Simulation summary

compound  system  functional  remark  initial-state oxygen 1s core-electron binding energy minus its mean value in the film without defects [eV]  O 1s binding energy shift without final-state effects, relative to the same atom in the absence of the defect [eV]
amorphous phase of In-Ga-Zn-O with 2:1:1 cation stoichiometry  O atom (bonded to 4 In; to 3 In without the defect; 2.67 Å from the defect) at interstitial H (charge -1; as H on metal; nearest metals In at 1.8 Å, In at 2.1 Å, In at 2.8 Å, Ga at 3.1 Å and In at 3.2 Å)  r²SCAN  not checked against measurements; a learned potential made the glass; usually not the lowest form at this charge; without the cell's charged background, about 0.2 eV higher per unit of positive charge; with the core hole its sign may differ  -0.26  -0.16
amorphous ternary oxide containing indium and gallium in a mole ratio of 1 to 2  O atom (bonded to 1 In and 2 Ga; 3.85 Å from the defect) at an O vacancy (charge 0; the missing O was bonded to 3 Ga; nearest metals Ga at 1.5 Å, In at 2.2 Å, Ga at 2.8 Å, Ga at 2.9 Å and Ga at 3.4 Å)  r²SCAN  not checked against measurements; a learned potential made the glass; with the core hole its sign may differ  0.10  -0.50
amorphous phase of In-Ga-Zn-O with 1:4:1 cation stoichiometry  O atom (bonded to 2 Ga and 2 Zn; 3.49 Å from the defect) at an O vacancy with one H 3.1 Å away (charge -1; as H on metal; the missing O was bonded to 3 Ga; the metals nearest to the vacant site are Ga at 1.6 Å, Ga at 2.3 Å, Ga at 2.6 Å, Ga at 3.0 Å and Zn at 3.2 Å)  r²SCAN  not checked against measurements; a learned potential made the glass; it may ionize in a larger cell; metals trap two of the electrons, and in HSE06 such forms are almost never as stable as charge +1; includes a lasting rearrangement of the glass; without the cell's charged background, about 0.2 eV higher per unit of positive charge; with the core hole its sign may differ  -0.19  -0.02
amorphous phase of In-Ga-Zn-O with 2:1:3 cation stoichiometry  O atom (bonded to 1 In and 3 Zn; 1.75 Å from the defect) at an O vacancy (charge +2; the missing O was bonded to 2 In and 2 Zn; nearest metals Zn at 1.8 Å, In at 2.6 Å, Zn at 2.6 Å, In at 2.7 Å and In at 3.4 Å)  r²SCAN  not checked against measurements; a learned potential made the glass; includes a lasting rearrangement of the glass; without the cell's charged background, about 0.2 eV higher per unit of positive charge; with the core hole its sign may differ  0.31  -0.19
amorphous phase of In-Ga-Zn-O with 2:1:2 cation stoichiometry  O atom (bonded to 2 In, 1 Ga and 1 Zn; 3.84 Å from the defect) at an O vacancy (charge 0; the missing O was bonded to 2 In and 1 Zn; nearest metals In at 1.9 Å, Zn at 2.3 Å, Zn at 2.6 Å, In at 2.7 Å and Zn at 3.2 Å)  r²SCAN  not checked against measurements; a learned potential made the glass; it may ionize in a larger cell; with the core hole its sign may differ  0.30  -0.18
amorphous phase of In-Ga-Zn-O with 5:1:3 cation stoichiometry  O atom (bonded to 3 In and 1 Zn; 3.12 Å from the defect) at interstitial H (charge -1; as a hydroxyl; nearest metals Zn at 2.3 Å, In at 2.6 Å, Ga at 2.8 Å, In at 2.9 Å and Zn at 3.0 Å)  r²SCAN  not checked against measurements; a learned potential made the glass; it may ionize in a larger cell; metals trap two of the electrons, and in HSE06 such forms are almost never as stable as charge +1; without the cell's charged background, about 0.2 eV higher per unit of positive charge; with the core hole its sign may differ  0.25  -0.05
amorphous ternary oxide containing indium and gallium in a mole ratio of 3 to 1  O atom (bonded to 2 In and 1 Ga; 3.92 Å from the defect) at interstitial H (charge +1; as a hydroxyl; nearest metals In at 2.5 Å, In at 2.7 Å, In at 2.9 Å, In at 3.2 Å and In at 3.3 Å)  r²SCAN  not checked against measurements; a learned potential made the glass; without the cell's charged background, about 0.2 eV higher per unit of positive charge; with the core hole its sign may differ  0.01  0.02
amorphous phase of In-Ga-Zn-O with 10:1:1 cation stoichiometry  O atom (bonded to 2 In and 1 Zn; to 3 In and 1 Zn without the defect; 3.34 Å from the defect) at an O vacancy (charge +2; the missing O was bonded to 2 In and 1 Zn; nearest metals In at 2.4 Å, Zn at 2.5 Å, In at 2.6 Å, In at 3.3 Å and In at 3.6 Å)  r²SCAN  not checked against measurements; a learned potential made the glass; the structure isn't a minimum in HSE06; includes a lasting rearrangement of the glass; without the cell's charged background, about 0.2 eV higher per unit of positive charge; with the core hole its sign may differ  -0.26  -0.38